First-principles data

crystal & symmetry & case & method & remark & electron effective mass m* [m₀] \\
\hline
monoclinic Br$_2$C$_6$F$_4$ & P2$_1$/c & with the lattice vectors of C$_6$F$_4$I$_2$ & rVV10 & - & 0.64 \\
Se2S & C2 & - & M06-SX & doubtful & 0.68 \\
cubic H$_6$Rb$_3$Rh & Fm$\bar{3}$m & - & DFT-PBEsol & - & 0.53 \\
orthorhombic Ca$_2$MoN$_4$Sr & Pmn2$_1$ & pressurized to 2 GPa & N12 & doubtful & 1.45 \\
orthorhombic ordered Ba$_{0.25}$Ca$_{0.75}$Se & Cmmm & - & DFT-PBEsol & doubtful & 0.39 \\
C2Br3N & Cmc21 & at 3 GPa & HSE06+D3 & - & 1.09 \\
PbHg2MgTe4 & R3m & - & LAK & - & 0.10 \\
CH4N2Se & P21212 & at 2 GPa & r2SCAN+D3(BJ) & - & 1.14 \\